First-principles data

| formula | symmetry | case | functional | remark | result | lab value |
|---|---|---|---|---|---|---|
| Pt5Ni | Cmmm | - | PBEsol | - | magnetic moment per atom 0.2 μ_B/atom | - |
| SrBaPBr | R3m, #160 | - | r2SCAN | - | Hill shear modulus 18.30 GPa; Hill-averaged Young's modulus 45.84 GPa; C11 60.31 GPa; C12 18.30 GPa; C13 19.44 GPa | - |
| Ni4PtRuSi6 | Pmm2, #25 | - | HSE06 | doubtful: it includes the strain energy of another functional's geometry | formation energy from the elements -0.6 eV atom⁻¹ | - |
| FeCu5 | Cmmm, #65 | - | WC | - | near-Fermi-level density of states (DOS, window half-width ≈ 0.2 eV) 0.776 states/eV per atom; spin polarization near the Fermi level -63.84 %; maximum local spin moment 2.669 μ_B | - |
| NbBiPb2O6 | C2/m, #12 | - | PBEsol | without LO-TO splitting | highest optical phonon frequency at Γ 719 cm⁻¹ | - |
| Au2CdBaAs2 | P-3m1, #164 | - | PET-OMat-S (machine-learned potential) | - | formation energy from the elements -0.5 eV atom⁻¹ | - |
| LuMg2SbO6 | R3, #146 | - | SevenNet-0 (machine-learned potential) | - | Hill shear modulus 76.75 GPa; Hill-averaged Young's modulus 196.6 GPa; C11 257.8 GPa; C12 109.2 GPa; C13 95.52 GPa; C33 233.3 GPa | - |
| Al2Fe7 | P-3m1, #164 | - | WC | - | calculated band gap E_g 0.0 eV | - |
| Pb6SSeTe4 | Cm, #8 | (100) in-plane biaxial strain of -3% | PBE0 | - | calculated band gap E_g 1.5 eV | - |
| SnZnLi2S4 | P-42c, #112 | - | r2SCAN | - | ρ 3.198 g/cm³; mean nearest-neighbor separation 2.373 angstrom; lattice constant a 5.614 angstrom; unit-cell parameter c 10.75 angstrom; mean bond length between the Li site and its 4 nearest neighbours 2.416 angstrom | SnZnLi2S4 (phase not stated): density = 3.173 g/cm³ (calculated from X-ray cell) |
| PbCd4Se5 | I-4 | - | PBEsol | - | C33 57.67 GPa; C44 9.51 GPa; Poisson's ratio (Voigt–Reuss–Hill average) 0.418; v_L (polycrystal) 3.176 km/s; v_t (polycrystal) 1.194 km/s; Debye temperature from elastic wave velocities 129.6 K | - |
| MgCdZn2O4 | R3m | +2% uniaxial strain along [0001] | MACE-MPA-0 (machine-learned potential) | - | E(ε) − E(0) 2.657 meV/atom; applied uniaxial stress (σ > 0 for tension) 3.201 GPa | - |